DFT results

Task: estimate the HSE06 result for Ag2Zn3Ga2(001) in C2/m (13.0 Å thin film).
Answer: work function 4.42 eV

Task: estimate the HSE06 result for TiVN(11-20) in P3m1 (7.2 Å thin film) (remark: doubtful: this k-mesh is coarse for a metal).
Answer: work function 3.12 eV

Task: estimate the MS0 result for the (010) surface of In2Te in Cmcm (12.9 Å film).
Answer: work function 4.43 eV

Task: estimate the PBEsol result for MgLu2Ge2(100) in P4/mbm (10.6 Å thin film).
Answer: work function 3.22 eV

Task: estimate the r2SCAN result for Sr4Bi2O(100) in I4mm (12.4 Å thin film).
Answer: work function 2.96 eV

Q: What does PBEsol give for LaPtGe3(100) in P2/m (4.2 Å thin film)?
A: The work function is 3.62 eV.

Q: What does PBEsol give for CaMg3(10-11) in P63/mmc (11.8 Å thin film)?
A: The work function is 3.49 eV.

Task: estimate the r2SCAN result for La2InGe(010) in Amm2 (13.9 Å thin film).
Answer: work function 3.14 eV

Task: estimate the r2SCAN+rVV10 result for HfTiMo2N4(010) in C2/m (5.8 Å thin film).
Answer: work function 3.08 eV

Task: estimate the HSE06 result for RuNi2Ga3(110) in P4/mmm (8.5 Å thin film).
Answer: work function 4.81 eV

Task: estimate the r2SCAN+SOC result for TiRh2Si(100) in I4/mmm (7.8 Å thin film).
Answer: work function 4.25 eV

Task: estimate the MS0 result for Gd2Au2Sn(100) in P4/mbm (3.9 Å thin film).
Answer: work function 3.72 eV